compound & space group & method & remark & ΔE$_{f}$ [eV/atom] \\
\hline
Ga$_{5}$Al$_{3}$N$_{6}$As$_{2}$ & Cm, No. 8 & r²SCAN & - & -0.65 \\
Fe$_{7}$Mo$_{6}$ mu phase & - & HSE & doubtful & 0.23 \\
KMg$_{2}$Zn$_{2}$Bi$_{3}$ intermetallic & R-3m, No. 166 & GGA-PBEsol & - & -0.17 \\
VSSe & Cm, No. 8 & r2SCAN+D3(BJ) & - & -0.97 \\